DFT results

formula	symmetry	system	lab value	functional	remark	harmonic mean of the directional hole effective masses [m0]
3C-SiC	F-43m	-	hole mass = 0.45 m_e (3C)	WC+SOC	-	0.496
tetragonal ZnSe	P4<sub>2</sub>/mnm	-	ZnSe (phase not stated): hole mass = 0.6 m_e (300 K, zincblende and wurtzite not distinguished)	GLLB-SC	-	0.348
CsCu3KP2Rb	R3m	superlattice with a 1 + 1 repeat	-	DFT-r2SCAN	-	1.223
cubic ordered CaSi<sub>0.5</sub>Ge<sub>0.5</sub>O<sub>3</sub>	Fm-3m	SL with (m, n) = (1, 1)	-	DFT-HSE06	doubtful	0.885